First-principles data

amorphous Ga-Zn-O with Ga:Zn = 1:5, Zn atom (bonded to 4 O; 2.77 Å from the defect) at an O vacancy (charge +2; the missing O was bonded to 1 Ga and 2 Zn; nearest metals Ga at 2.4 Å, Zn at 2.7 Å, Zn at 2.7 Å, Zn at 2.7 Å and Zn at 2.8 Å) by r²SCAN (remark: such values missed their lab check; a learned potential made the glass; the sign means little, as η is near 1) → ⁶⁷Zn NMR quadrupolar coupling parameter C_Q 29.1 MHz, asymmetry ηQ of the quadrupole coupling tensor 0.98
amorphous In-Zn-O with In:Zn = 1:1, Zn atom (bonded to 4 O at 1.88 to 2.10 Å), quenched sample no. 7, free of defects by r2SCAN with semicore states (remark: such values missed their lab check; a learned potential made the glass) → ⁶⁷Zn NMR quadrupolar coupling parameter C_Q -22.7 MHz
amorphous In-Zn oxide (In:Zn = 1:5), Zn atom (bonded to 4 O; 3.68 Å from the defect) at an O vacancy holding one H (charge -1; as H on metal; the missing O was bonded to 4 Zn; nearest metals Zn at 1.9 Å, Zn at 1.9 Å, Zn at 2.0 Å, Zn at 2.5 Å and In at 3.0 Å) by HSE06 on r2SCAN geometries (remark: such values missed their lab check; a learned potential made the glass; it may ionize in a larger cell; metals trap two of the electrons, and in HSE06 such forms are almost never as stable as charge +1; the sign means little, as η is near 1) → ⁶⁷Zn NMR quadrupolar coupling parameter C_Q -17.1 MHz
amorphous In-Zn-O with In:Zn = 1:2, Zn atom (bonded to 4 O at 1.96 to 2.04 Å), quenched sample no. 6, free of defects by r2SCAN with semicore states (remark: such values missed their lab check; a learned potential made the glass) → ⁶⁷Zn NMR quadrupolar coupling parameter C_Q -6.7 MHz
amorphous In-Zn-O with In:Zn = 2:1, Zn atom (bonded to 4 O at 1.91 to 2.22 Å), quenched sample no. 3, free of defects by LAK on r2SCAN geometries (remark: such values missed their lab check; a learned potential made the glass) → ⁶⁷Zn NMR quadrupolar coupling parameter C_Q 31.5 MHz
amorphous Ga-Zn-O with Ga:Zn = 1:1, Zn atom (bonded to 4 O; 2.79 Å from the defect) at interstitial H (charge -1; as a hydroxyl; nearest metals Ga at 2.5 Å, Zn at 2.6 Å, Zn at 2.8 Å, Zn at 2.8 Å and Ga at 3.1 Å) by HSE06 on r2SCAN geometries (remark: such values missed their lab check; a learned potential made the glass; metals trap two of the electrons; includes a lasting rearrangement of the glass) → ⁶⁷Zn NMR quadrupolar coupling parameter C_Q -23.0 MHz
amorphous Ga-Zn-O with Ga:Zn = 1:2, Zn atom (bonded to 4 O; 2.48 Å from the defect) at interstitial H (charge +1; as a hydroxyl; nearest metals Zn at 2.5 Å, Ga at 2.5 Å, Zn at 2.6 Å, Zn at 2.9 Å and Zn at 3.1 Å) by HSE06 on r2SCAN geometries (remark: such values missed their lab check; a learned potential made the glass) → ⁶⁷Zn NMR quadrupolar coupling parameter C_Q 29.4 MHz
a-InGaZnO (In:Ga:Zn = 3:1:1), Zn atom (neighbours O at 1.93, 1.94 and 2.01 Å; H at 1.68 Å; nearest metal Zn at 3.03 Å; 1.68 Å from the defect) at an O vacancy holding one H (charge +1; as H on metal; the missing O was bonded to 2 In and 2 Zn; nearest metals Zn at 1.9 Å, Zn at 1.9 Å, In at 2.1 Å, In at 2.5 Å and Zn at 3.7 Å) by r²SCAN (remark: such values missed their lab check; a learned potential made the glass) → ⁶⁷Zn NMR quadrupolar coupling parameter C_Q -8.9 MHz, asymmetry ηQ of the quadrupole coupling tensor 0.51
a-InGaZnO (In:Ga:Zn = 2:3:1), Zn atom (bonded to 5 O; 2.01 Å from the defect) at an O vacancy (charge +2; the missing O was bonded to 2 In, 1 Ga and 1 Zn; nearest metals In at 2.0 Å, Zn at 2.0 Å, In at 2.4 Å, Ga at 2.6 Å and Ga at 3.6 Å) by LAK on r2SCAN geometries (remark: such values missed their lab check; a learned potential made the glass) → ⁶⁷Zn NMR quadrupolar coupling parameter C_Q -16.9 MHz
amorphous In-Zn oxide (In:Zn = 1:3), Zn atom (bonded to 4 O at 1.89 to 2.07 Å), defect-free, quenched sample 7 by LAK on r2SCAN geometries (remark: such values missed their lab check; a learned potential made the glass) → ⁶⁷Zn NMR quadrupolar coupling parameter C_Q -21.7 MHz
a-InGaZnO (In:Ga:Zn = 2:1:3), Zn atom (bonded to 4 O at 1.90 to 2.01 Å), quenched sample no. 4, free of defects by LAK on r2SCAN geometries (remark: such values missed their lab check; a learned potential made the glass) → ⁶⁷Zn NMR quadrupolar coupling parameter C_Q 20.4 MHz
amorphous In-Ga-Zn oxide (In:Ga:Zn = 1:1:4), Zn atom (bonded to 4 O; 3.92 Å from the defect) at an O vacancy (charge +2; the missing O was bonded to 1 Ga and 3 Zn; nearest metals Ga at 1.8 Å, Zn at 2.0 Å, Zn at 2.3 Å, Zn at 2.5 Å and Ga at 2.9 Å) by HSE06 on r2SCAN geometries (remark: such values missed their lab check; a learned potential made the glass; the sign means little, as η is near 1) → ⁶⁷Zn NMR quadrupolar coupling parameter C_Q -11.1 MHz